Computed values

* the reaction RuI2* → RuI* + I* on Ru(0001): harmonic transition-state theory on r2SCAN+rVV10//rev-vdW-DF2 (remark: the same calculation in rev-vdW-DF2 missed its lab check on barriers) log10 of the forward rate constant in s⁻¹ at 200 °C 11.7, log10 of the forward rate constant in s⁻¹ at 300 °C 11.8, log10 of the forward rate constant in s⁻¹ at 400 °C 11.9
* Si(CH₃)₂(OH)(ads) → Si(CH₃)₂(ads) + OH(ads) on Mo(110): harmonic transition-state theory on RPBE//rev-vdW-DF2 log10 of the forward rate constant in s⁻¹ at 200 °C 7.7, log10 of the forward rate constant in s⁻¹ at 300 °C 8.7, log10 of the forward rate constant in s⁻¹ at 400 °C 9.4, log10 kb (s⁻¹ per site, unit coverages) at 300 °C 7.3